Simulation summary

Crystal  Space group  System  Method  Incompressibility [GPa]  experiment
trigonal HfTiNi3CuGa2  P3m1  superlattice period 1 + 1  PET-OMat-S (machine-learned potential)  147  -
Ta3Ni2  I4/mmm  -  PET-OMat-S (machine-learned potential)  194  -
orthorhombic WNi4  Immm  -  MACE-MPA-0 (machine-learned potential)  214  -
FeCo4Pd3  I4/mmm  -  EAM (force field)  179  -
Sc2C3N6  C2/m  -  PET-OMAD-S (machine-learned potential)  120  -
rhombohedral NbWB4  R-3m  superlattice period 2 + 2  MACE-MPA-0 (machine-learned potential)  315  -
Pb2SeS  P4/mmm  1 + 1 superlattice  r2SCAN  54  -
trigonal Ru3P2  P-3m1  -  PET-OMAD-S (machine-learned potential)  229  -
trigonal ordered Al0.5Ga0.5N  P3m1  superlattice period 3 + 3  PET-MAD-S 1.6 (machine-learned potential)  192  -
NbVReMoB4  Cm  1 + 1 superlattice  PET-OMAD-S (machine-learned potential)  275  -
Zr2TeSe  P21/c  2 + 2 superlattice  PET-OMAD-S (machine-learned potential)  98  -
tetragonal HfTaMn2  P4/mmm  -  PET-OMat-S (machine-learned potential)  183  -
tetragonal MoWIrCo  P4/mmm  superlattice period 1 + 1  PET-OMat-S (machine-learned potential)  282  -
trigonal ordered Mo0.5W0.5Al5  P312  superlattice period 1 + 1  EAM (force field)  69  -
cubic TaNi2Al  Fm-3m  -  EAM (force field)  128  -
tetragonal HfBi2  P4/nmm  -  PBEsol  81  -
tetragonal TaTiW2  P4/mmm  superlattice period 1 + 1  EAM (force field)  218  -
rhombohedral NbSeS  R3m  superlattice period 2 + 2  rVV10  49  -
orthorhombic FePd5  Cmmm  -  PET-OMat-S (machine-learned potential)  141  -
cubic TiIrRhZn  F-43m  -  PET-OMat-S (machine-learned potential)  208  -
rhombohedral Ba3PtAu8  R-3m  -  PET-OMat-S (machine-learned potential)  73  -
hexagonal AuIn  P6_3/mmc  -  PET-OMAD-S (machine-learned potential)  82  -
NbGeO4  Cmmm  1 + 1 superlattice  MACE-MPA-0 (machine-learned potential)  190  -
Al3SbTe2  I4/mmm  -  PET-OMAD-S (machine-learned potential)  63  -
NiAs-type AlP  -  -  GFN1-xTB (tight binding)  85  AlP (F-43m): bulk modulus = 95 GPa
rhombohedral NbSe2H  R3m  -  rVV10  53  -
monoclinic TaWRh4Ni2  Cm  superlattice period 2 + 2  PET-OMat-S (machine-learned potential)  254  -
rhombohedral ScInTe2  R3m  -  PET-OMat-S (machine-learned potential)  31  -
AlB2-type YB2  -  -  HSE06  172  -
tetragonal LaLuK2F8  P4/mmm  superlattice period 1 + 1  SevenNet-l3i5 (machine-learned potential)  60  -
trigonal ordered Hf2OsAl1.5In1.5  P-3m1  superlattice period 2 + 2  PBEsol  151  -
Hf3Ru2Ir  P4/mmm  -  SevenNet-0 (machine-learned potential)  200  -